Calculated properties

* CsInP2O7 (space group P21/c): DFT (r2SCAN) m*_DOS (electrons) 0.50 m₀, conduction band effective density of states Nc at 300 K 9e+18 per cm³, energy offset of the second conduction band from the first 1.06 eV, mh* 5.8 m₀, hole density-of-states effective mass 5.4 m₀, effective valence band density of states (300 K) 3.2e+20 per cm³
* SrAlCmO4 (space group I4mm): DFT (r2SCAN) m*_DOS (electrons) 0.92 m₀, conduction band effective density of states Nc at 300 K 2.2e+19 per cm³, energy difference from the first conduction band to the next with the same spin 0.56 eV, mh* 2.2 m₀, hole density-of-states effective mass 4.4 m₀, effective valence band density of states (300 K) 2.4e+20 per cm³
* CdYCsS3 (space group Cmcm): r2SCAN+rVV10 m*_DOS (electrons) 0.97 m₀, conduction band effective density of states Nc at 300 K 2.4e+19 per cm³, energy offset of the second conduction band from the first 0.17 eV, mh* 1.7 m₀, hole density-of-states effective mass 3.0 m₀, effective valence band density of states (300 K) 1.3e+20 per cm³
* GaMnCl5 (space group C2/c): r2SCAN+U+rVV10 m*_DOS (electrons) 0.60 m₀, conduction band effective density of states Nc at 300 K 1.2e+19 per cm³, energy difference from the first conduction band to the next with the same spin 0.58 eV, mh* 3.7 m₀, hole density-of-states effective mass 4.6 m₀, effective valence band density of states (300 K) 2.5e+20 per cm³
* KPbPtBr6 (space group P1): r2SCAN+rVV10 m*_DOS (electrons) 1.1 m₀, conduction band effective density of states Nc at 300 K 3e+19 per cm³, energy difference from the first conduction band to the next with the same spin 0.29 eV, mh* 4.6 m₀, hole density-of-states effective mass 6.2 m₀, effective valence band density of states (300 K) 3.9e+20 per cm³
* CuSr2Ge2O7 (space group P-42_1m): DFT (r2SCAN) m*_DOS (electrons) 25 m₀, conduction band effective density of states Nc at 300 K 3.1e+21 per cm³, energy difference from the first conduction band to the next with the same spin 1.51 eV, mh* 10 m₀, hole density-of-states effective mass 14 m₀, effective valence band density of states (300 K) 1.4e+21 per cm³
* Mo2AmTlO8 (space group P4/nnc): DFT (r2SCAN) m*_DOS (electrons) 1.7 m₀, conduction band effective density of states Nc at 300 K 5.5e+19 per cm³, energy difference from the first conduction band to the next with the same spin 0.18 eV, ΔE from CBM to opposite-spin CBM 1.58 eV, hole density-of-states effective mass 25 m₀, effective valence band density of states (300 K) 3.1e+21 per cm³
* C9H14Cl6N2O4 (space group P2_1): r2SCAN+rVV10 m*_DOS (electrons) 6.6 m₀, conduction band effective density of states Nc at 300 K 4.3e+20 per cm³, energy offset of the second conduction band from the first 0.00 eV, mh* 12 m₀, hole density-of-states effective mass 10 m₀, effective valence band density of states (300 K) 8e+20 per cm³
* Sn2OsNiNb2 (space group I-42d): DFT (r2SCAN) m*_DOS (electrons) 1.3 m₀, conduction band effective density of states Nc at 300 K 3.8e+19 per cm³, energy offset of the second conduction band from the first 0.00 eV, mh* 0.47 m₀, hole density-of-states effective mass 0.44 m₀, effective valence band density of states (300 K) 7.3e+18 per cm³
* Tl4FrF5 (space group C2/m): DFT (r2SCAN) m*_DOS (electrons) 1.5 m₀, conduction band effective density of states Nc at 300 K 4.8e+19 per cm³, energy offset of the second conduction band from the first 0.52 eV, mh* 1.4 m₀, hole density-of-states effective mass 3.6 m₀, effective valence band density of states (300 K) 1.7e+20 per cm³
* MoTl2Cl6 (space group I4/mmm): r2SCAN+U+rVV10 m*_DOS (electrons) 1.9 m₀, conduction band effective density of states Nc at 300 K 6.8e+19 per cm³, energy difference from the first conduction band to the next with the same spin 1.16 eV, mh* 2.1 m₀, hole density-of-states effective mass 3.4 m₀, effective valence band density of states (300 K) 1.6e+20 per cm³
* CdBF4Br (space group C2/m): r2SCAN+rVV10 m*_DOS (electrons) 0.57 m₀, conduction band effective density of states Nc at 300 K 1.1e+19 per cm³, energy offset of the second conduction band from the first 1.01 eV, mh* 5.4 m₀, hole density-of-states effective mass 13 m₀, effective valence band density of states (300 K) 1.2e+21 per cm³
* MnKTeO6 (space group P312): DFT (r2SCAN) m*_DOS (electrons) 3.1 m₀, conduction band effective density of states Nc at 300 K 1.4e+20 per cm³, energy difference from the first conduction band to the next with the same spin 2.48 eV, ΔE from CBM to opposite-spin CBM 1.60 eV, mh* 2.2 m₀, hole density-of-states effective mass 2.1 m₀
* PbPF6Br (space group P1): DFT (r2SCAN) m*_DOS (electrons) 3.0 m₀, conduction band effective density of states Nc at 300 K 1.3e+20 per cm³, energy offset of the second conduction band from the first 0.91 eV, mh* 2.0 m₀, hole density-of-states effective mass 5.5 m₀, effective valence band density of states (300 K) 3.3e+20 per cm³
* RbK2NpF6 (space group P21/c): DFT (r2SCAN) m*_DOS (electrons) 0.36 m₀, conduction band effective density of states Nc at 300 K 5.5e+18 per cm³, energy difference from the first conduction band to the next with the same spin 0.58 eV, ΔE from CBM to opposite-spin CBM 0.12 eV, hole density-of-states effective mass 26 m₀, effective valence band density of states (300 K) 3.4e+21 per cm³
* LiPaO3 (space group Pnma): DFT (r2SCAN) m*_DOS (electrons) 18 m₀, conduction band effective density of states Nc at 300 K 2e+21 per cm³, energy offset of the second conduction band from the first 0.00 eV, mh* 1.0 m₀, hole density-of-states effective mass 1.3 m₀, effective valence band density of states (300 K) 3.7e+19 per cm³